Calculated properties

compound	symmetry	case	method	remark	result
gaseous GaMe2(iPr-amd)⁻	-	doublet, anion of: (N,N'-diisopropylacetamidinato)dimethylgallium	ωB97X-D3(BJ)	the ion is at best metastable	zero point energy (ZPE) 8.500 eV
reaction Ni(CH2CHCH2)(Cp)* → Ni(Cp)* + CH2CHCH2* on Ni/Si-terminated NiSi(111) precovered with 4.3 I per nm²	-	1.16 nm² cell	rev-vdW-DF2	this method missed its lab check on clean surfaces' barriers; the layer rearranges into a higher form than its reference, and a lower one may exist	ETS − EIS, with the adsorbed reactant as initial state 1.13 eV
Ge(111), with one H on each top Ge atom	-	etch step (*Ge)GeF3 + HF(g) + HF(g) → *GeH + GeF4(g) + HF(g) (HF breaking the last Ge-Ge back bond, with a second HF as the proton's relay; once the site has reacted with 2 HF), 1.25 nm² cell	rev-vdW-DF2//r2SCAN+rVV10	r2SCAN+rVV10 missed its lab check on barriers; other bonds change too	ΔE‡ relative to the adsorbed reactants 2.02 eV; ΔE‡ measured from the separated reactants 1.20 eV
hydroxylated monoclinic HfO2(-111), with 2.3 terminal OH and 2.3 bridging OH per nm²	-	Si atom (in C3H9Si; bonded to 3 C, and to O of the surface) of reacted SiMe3F (split into C3H9Si (on O) and F (on Hf)), coverage 0.76 per nm²	r2SCAN on r2SCAN+rVV10 geometries	other products may be lower	ground-state Bader charge of Si 2.89 e; final-state Bader charge of Si, including the core-hole charge 2.19 e; Bader electron gain ΔN of the adsorbate in response to core ionization (overestimates the transferred charge) 0.24
GaN	P63mc	substitutional Mn on the Ga site at a perfect basal ⟨a⟩ screw dislocation, Burgers vector 1/3⟨11-20⟩, line along ⟨11-20⟩, core structure: shuffle set, in the middle of a six-membered ring, one defect per 12.7 Å of line	r²SCAN	-	shortest interatomic distance from Mn in the bulk crystal (charge state 0) 1.91 Å; Löwdin charge of Mn in the bulk, charge state 0 1.42 e; Hirshfeld-projected atomic moment of manganese in the bulk for defect charge 0 3.55 Bohr magnetons; defect-induced volume change upon relaxation in the bulk, charge 0 1.3 Å3
Ta2N	P-3m1	free-standing 0.49 nm thick (0001) film, 3 atomic layers, both faces Ta-terminated and cut 1.26 Å above the next N layer	RPBE on rescaled r2SCAN geometries	not checked against measurements	energy per atom relative to the bulk crystal at 0 K 0.977 eV per atom; excess energy per unit nominal surface area at 0 K 2.82 J/m2
MgZnO2 (Pmc21) with Hf on 12.5% of the Mg sites (2.6×10²¹ cm⁻³)	-	ordered alloy, periodic array of neutral dopants, at the undoped r2SCAN lattice, site symmetry m, no spin-orbit coupling	HSE06 on r2SCAN geometries	not checked against measurements; the host is distorted throughout the cell	theoretical second in-gap impurity band from the bottom, centroid E − E_VBM 3.60 eV; theoretical lower edge of the second-lowest in-gap impurity band relative to the valence band maximum 2.89 eV; theoretical top of the next-to-lowest impurity band within the gap, referenced to the VBM 3.78 eV; occupation of the second in-gap impurity band counted up from the lowest 100 %; Hf character of the second-lowest impurity band in the band gap 15 %; Hf neighbor projection of the second-lowest in-gap impurity band 18 %
ZB GaAs	-	arsenic-site oxygen paired with gallium-site silicon, charge 0, Cs symmetry, atom: the defect's O, with 1 Si and 1 Ga as neighbours	r²SCAN	-	largest eigenvalue of the on-site force-constant matrix (all other atoms held fixed) 32.0 eV/Å²; intermediate principal value of the onsite force-constant tensor Φii (all other atoms clamped) 4.13 eV/Å²; lowest eigenvalue of the single-atom Hessian (all other atoms frozen) 2.62 eV/Å²
gaseous TaF3Cl2	-	name: dichlorotrifluorotantalum	G0W0@ωB97X-D3(BJ)//ωB97X-D3(BJ)	not checked against measurements	binding energy of the occupied level numbered 13 from the HOMO, degenerate sets counted once 17.3 eV; binding energy of the occupied level numbered 14 from the HOMO, degenerate sets counted once 17.8 eV; binding energy of the occupied level numbered 15 from the HOMO, degenerate sets counted once 25.6 eV; binding energy of the occupied level numbered 16 from the HOMO, degenerate sets counted once 36.0 eV; binding energy of the occupied level numbered 17 from the HOMO, degenerate sets counted once 37.0 eV
TiSi2 thermal ALD using Ti(CH3)Cl3 as the first precursor and Si2H6 as the second, on the Si/Ti-terminated C54-TiSi2(131) substrate (a < b < c)	-	doses: 10 Pa for 2 s then 100 Pa for 10 s, with 5 s purges	a mean-field microkinetic model on optB88-vdW//rev-vdW-DF2 (worse than guessing on published processes)	this model missed its lab check; growth from the precursor alone may be false; the model has no sink for the precursor's carbon, so any that stays limits growth; saturation is unsure, as dense layers rebuild the surface; no growth of TiSi2, with solid C favoured; that may be false, as this functional puts deposition too far uphill	net GPC (Si, 200 °C) 0.0050 atoms/nm²; net GPC (Ti, 200 °C) 0.00 atoms/nm²; net GPC (Si, 300 °C) 0.00 atoms/nm²; net GPC (Ti, 300 °C) 0.00 atoms/nm²; net GPC (Si, 400 °C) 0.00 atoms/nm²; net GPC (Ti, 400 °C) 0.00 atoms/nm²
C-type Y2O3	-	yttrium-site silicon paired with the hydrogen interstitial, charge +2, on the Y site with 6 O at 2.25 to 2.33 Å	r²SCAN	such values missed their lab check	O 1s EB(defective) − EB(pristine) in the initial-state picture for an atom 1.1 Å from the defect centre 1.80 eV; O 1s EB(defective) − EB(pristine) in the initial-state picture for an atom 2.0 Å from the defect centre 1.18 eV; initial-state O 1s BE shift vs. pristine bulk (one atom at 2.3 Å from the defect center, lower-valued of 2 distinct environments there) 1.15 eV; initial-state O 1s core-level shift (CLS, binding-energy scale) from pristine bulk for one atom in the shell 2.3 Å from the defect center, higher in value of the shell's 2 site classes 1.33 eV; O 1s EB(defective) − EB(pristine) in the initial-state picture for an atom 3.4 Å from the defect centre 0.68 eV; O 1s EB(defective) − EB(pristine) in the initial-state picture for an atom 3.7 Å from the defect centre 1.28 eV
free-standing (001) slab of polar orthorhombic (Pca21) Hf0.5Zr0.5O2 with 6 cation layers	-	polar axis c, Hf and Zr in alternate planes, 1×2 cell, with 2 × (OH⁻ added on the positive face and H⁺ added on the negative face), doped with 2 La for Hf and 1 O vacancy per 53 Å² cell, dopants in the middle layers	r2SCAN on r2SCAN+rVV10 geometries	not checked against measurements; includes a rearrangement of a face	ΔE_sol(La) (hex. La2O3 in, monoclinic HfO2 out) 0.144 eV per La
reaction chd* → cyclo[CH2CHCHCHCHCH]* + H* on Ru(0001) precovered with 1.3 cod per nm²	-	1.59 nm² cell, chd: 1,3-cyclohexadiene, cod: 1,5-cyclooctadiene	rev-vdW-DF2	-	length of the breaking C-H bond in the transition state 1.36 Å; absolute value of the transition-state imaginary frequency, frozen slab 422 1/cm; net Bader charge of the adsorbate at the transition state -0.47 e; ZPE correction to Ea,fwd -0.12 eV
bare θ-TaN(0001), ending in Ta	-	surface Ta atom (bonded to 3 N, and to Si and Cl of the adsorbate; level with the adsorbate-free surface's top heavy atom) beside reacted SiMe3Cl (split into C2H6Si (on Ta), CH3 (on Ta) and Cl (on Ta)), coverage 1.12 per nm²	RPBE ΔSCF on r2SCAN+rVV10 geometries	its lab check passed, but had no case like this; the surface is metastable, as it has a lower form; its calibration, in a metal, may not carry over; other products may be lower	Ta 4f7/2 core-level binding energy relative to EF (calibrated against one experimental peak) 22.64 eV
a-InGaZnO (In:Ga:Zn = 3:1:2)	-	Zn atom (bonded to 4 O; to 5 O without the defect; 2.72 Å from the defect) at interstitial H (charge -1; as a hydroxyl; nearest metals In at 2.5 Å, In at 2.6 Å, Zn at 2.6 Å, Zn at 2.7 Å and Zn at 2.7 Å)	r²SCAN	not checked against measurements; a learned potential made the glass; metals trap two of the electrons, and in HSE06 such forms are almost never as stable as charge +1; includes a lasting rearrangement of the glass; without the cell's charged background, about 0.2 eV higher per unit of positive charge; with the core hole its sign may differ	initial-state Zn 1s core-level shift (CLS) from the mean Zn binding energy in the defect-free film 0.19 eV; defect-induced initial-state shift in the Zn 1s binding energy of the same atom 0.54 eV
ScAl	Pm-3m	boron interstitial migration	r²SCAN	not checked against measurements; the whole cell distorts at a saddle, so it may depend much on the cell's size	migration barrier for 3D diffusion without ZPE correction 0.74 eV; ZPE-corrected migration barrier for 3D diffusion 0.69 eV
thermal ALD of Rh on Rh(111) from Rh(Me-amd)(CO)2, then N2H4	-	doses: 10 Pa for 2 s then 100 Pa for 10 s, with 5 s purges, Me-amd: N,N'-dimethylacetamidinate	a mean-field microkinetic model on rev-vdW-DF2 (worse than guessing on published processes)	this model missed its lab check; the model has no sink for the precursor's carbon, so any that stays limits growth; no growth of Rh, with solid C favoured; that may be false, as this functional puts deposition too far uphill	net GPC (Rh, 200 °C) 0.0053 atoms/nm²
AlN(10-10), with one NH2 on each top Al and one H on each top N	-	N atom (bonded to 2 C and Hf) of intact adsorbed Hf(NMe2)4, coverage 1.08 per nm²	r2SCAN on r2SCAN+rVV10 geometries	-	ground-state Bader charge of N -1.29 e; final-state Bader charge of N, including the core-hole charge -1.21 e; Bader electron gain ΔN of the adsorbate in response to core ionization (overestimates the transferred charge) 0.11
rhombohedral LaAlO3	R-3c	beryllium interstitial migration, path: the lowest for long-range travel, charge +2	GGA-PBEsol	rough, as the host's stress is far from linear; a rival form or path lies close; not checked against measurements	lowest eigenvalue of the saddle-point elastic dipole tensor relative to the orientation-averaged ground state (positive for lattice expansion) -12.4 eV; intermediate principal value of the saddle-point elastic dipole tensor relative to the orientation-averaged ground state (positive = expansive) -3.2 eV; maximum eigenvalue of the elastic dipole difference P_saddle − ⟨Pgs⟩, with ⟨ ⟩ the average over orientations (positive = expansive) 19.9 eV
amorphous InGaZnO4 (cooled at 3 K/ps)	-	O atom (bonded to 1 In, 1 Ga and 1 Zn; 2.90 Å from the defect) at interstitial H (charge +1; as a hydroxyl; nearest metals Zn at 2.3 Å, Zn at 2.4 Å, Zn at 2.5 Å, Ga at 2.6 Å and In at 2.9 Å)	r²SCAN	not checked against measurements; a learned potential made the glass; includes a lasting rearrangement of the glass; without the cell's charged background, about 0.2 eV higher per unit of positive charge; with the core hole its sign may differ	initial-state O 1s core-level shift (CLS) from the mean O binding energy in the defect-free film -0.41 eV; defect-induced initial-state shift in the O 1s binding energy of the same atom -0.12 eV
free-standing (001) slab of polar orthorhombic (Pca21) Hf0.5Zr0.5O2 with 4 cation layers	-	polar axis c, Hf and Zr in alternate planes, 1×2 cell, with 1 × (O²⁻ added on the positive face and O²⁻ taken off on the negative face) per 53 Å² cell	r2SCAN+rVV10	not checked against measurements; it may have no barrier to the lower form; only metastable	surface stress along the 5.04 Å cell edge (tensile positive) 0.24 N/m; surface stress component perpendicular to the 5.04 Å axis (positive in tension) 0.77 N/m; absolute shear surface stress along the 5.04 Å lattice vector 1.82 N/m
scission of surface-bound Al(CH3)3Cl into surface-bound Al(CH3)2Cl and CH3 on W(110)	-	-	optB88-vdW//rev-vdW-DF2	the same calculation in rev-vdW-DF2 missed its lab check; a bond is so stretched that an adsorbate may be little more than its pieces	ETS − EIS, with the adsorbed reactant as initial state 0.04 eV
Mo at the coincidence interface of Cu(111) with Ru(0001)	-	most stable site, one solute atom per 0.72 nm², matched at 13:12 surface cells, rotated by 16.1°, Ru strained by -2.7% and -2.7%	r²SCAN	an idealized interface, with no sites tried inside the Ru	r_min(Mo–Ru) measured from the solute 2.43 Å; r_min(Mo–Cu) measured from the solute 2.51 Å; net atomic charge of the Mo solute (Bader) 0.67 e; Hirshfeld-partitioned magnetic moment of solute Mo 0.00 Bohr magnetons; Mo solute Voronoi volume 12.7 Å3
Si(001)-2x1:H	-	reaction SiCl4(g) + H* → SiCl3* + HCl(g) (exchange with a surface group; the two bonds swap partners) at a surface Si atom, 2.36 nm² cell	ωB97M-V//r2SCAN+rVV10 with a CCSD(T) cluster correction	not checked against measurements	adsorption energy prior to reaction, negative for binding -0.37 eV; net reaction energy including product desorption, from separated reactants to separated products 0.37 eV; energy change from separated reactants to products still adsorbed on the surface 0.21 eV; desorption energy of the gas-phase product 0.16 eV
clean (110)-oriented In0.5Ga0.5As surface	-	C atom (bonded to H, N and C; one of 2 alike) of intact adsorbed pyridine, coverage 0.69 per nm²	HSE06 ΔSCF on r2SCAN+rVV10 geometries	not checked against measurements; the alloy is an ordered stand-in; less sure, as electrons probably drifted into a level that the hole pulls down	C 1s CLS vs. C bound to H, N and another C in gas-phase C5H5N -0.37 eV
beta-Si3N4	P63/m	C on Si's site next to Ti on Si's site, net spin 0 μB at charge 0 and 1 μB at charge -1, in a metastable form at charge 0	DD-r2SCAN	such values missed their lab check	ΔE_rel at q = 0, initial geometry q = -1 0.74 eV; dimensionless Huang–Rhys coupling constant S for the defect relaxing in charge state 0 from its charge -1 geometry 9.4; accepting-mode phonon energy ħΩ for charge state 0, along the 0/-1 configuration coordinate 69 meV; ΔE_rel at q = -1, initial geometry q = 0 0.76 eV; dimensionless Huang–Rhys coupling constant S for the defect relaxing in charge state -1 from its charge 0 geometry 9.8; accepting-mode phonon energy ħΩ for charge state -1, along the 0/-1 configuration coordinate 67 meV
freestanding (101)-oriented tetragonal ZrO2 (P42/nmc) thin film with a thickness of 6 cation layers	-	indexed on a 3.6 × 3.6 × 5.2 Å cell, bare, doped with 1 N for O and 1 F for O per 45 Å² cell, dopants in the outermost cation layer	LDA on r2SCAN+rVV10 geometries	the same calculation in r2SCAN+rVV10 missed its lab check	segregation energy (mid-slab reference, negative values favourable) -0.919 eV per N
InP	F-43m	In-site Mg at the 30° P-core Shockley partial, Burgers vector 1/6⟨112⟩, line along ⟨110⟩, glide plane (111), core structure: glide set, with its core atoms paired along the line, one defect per 16.7 Å of line	dielectric-dependent r2SCAN hybrid on r2SCAN geometries	the same calculation in r2SCAN missed its lab check in Si; includes the potential of a charged line, which depends on the cell	binding energy to the dislocation in charge state -1 (positive = attractive) 0.40 eV
gaseous YF3	-	name: yttrium trifluoride	binary-encounter-Bethe (BEB) theory on G0W0 levels//ωB97X-D3(BJ)	not checked against measurements	ionization rate constant Kiz for Maxwellian electrons at Te = 2 eV 4e-17 m³/s; ionization rate constant Kiz for Maxwellian electrons at Te = 3 eV 5.7e-16 m³/s; ionization rate constant Kiz for Maxwellian electrons at Te = 5 eV 5.4e-15 m³/s; ionization rate constant Kiz for Maxwellian electrons at Te = 10 eV 3.7e-14 m³/s
the aqueous oxidation of the Ge-Ge bond of Ge(OH)2-Ge on an edge of a ten-atom cage cut from germanium and capped with H, as on a (100) face (a cluster model of germanium) by peracetic acid	-	3 further explicit waters, etchant at 1 mol/L, multistep oxidation	PBE0-D3(BJ)/SMD//B3LYP-D4	this method missed its lab check; the change with temperature is unreliable; B3LYP-D4 and ωB97M-V disagree, so the saddle may be misplaced; ωB97M-V's barriers for Ge and SiGe are far above those from measured etch rates	per-bond log10 TST rate (rate in s⁻¹) for 1 M etchant at T = 80 °C -1.0
amorphous Ga-Zn-O with Ga:Zn = 1:5	-	O atom (bonded to 4 Zn; 2.93 Å from the defect) at interstitial H (charge -1; as a hydroxyl; nearest metals Zn at 2.4 Å, Zn at 2.5 Å, Zn at 2.5 Å, Zn at 2.8 Å and Zn at 3.1 Å)	LAK on r2SCAN geometries	such values missed their lab check; a learned potential made the glass; it may ionize in a larger cell; metals trap two of the electrons, and in HSE06 such forms are almost never as stable as charge +1	¹⁷O quadrupole coupling C_Q (eQV_zz/h) 2.14 MHz
Si2N2O	-	knocked-on oxygen atom, sinoite structure, axes c < b < a, bonded to 2 Si, 200-atom cell at 0 K, kicked about 3° off the line of one of its bonds, towards that neighbour, 3° from pointing at a bonded neighbour, 84° from the c axis, on a line that passes 0.1 Å from the Si atom 1.6 Å ahead, one trajectory after a recoil of 51.4 eV	r2SCAN molecular dynamics	the pseudopotentials are a few % off in the closest collision	PKA displacement at t = 2.72 fs 0.63 Å; PKA displacement at t = 3.69 fs 0.76 Å; PKA displacement at t = 5.53 fs 0.77 Å; PKA displacement at t = 8.25 fs 0.57 Å; PKA displacement at t = 12.44 fs 0.28 Å; PKA displacement at t = 18.46 fs 0.54 Å